DFT results

In2GeTe (I-42d, no. 122)
functional: r2SCAN+rVV10
calculated minimum vertical gap between the valence and conduction bands: 0.24 eV

β-HfMo2O8 (C2/c)
functional: HSE06, with r2SCAN's spin-orbit correction
calculated band gap energy Eg of the photodiode material: 4.44 eV